Computed values

DFT (PBE) predicts that the (100) surface of Rb2SnO2 in P212121 (8.8 Å film) has a calculated E$_g$ (direct) of 1.749 eV. DFT (PBE) predicts that a (110) film of MgSiN2 (about 10 Å thick (on the ordered crystal's own axes)) has a calculated E$_g$ (direct) of 2.849 eV.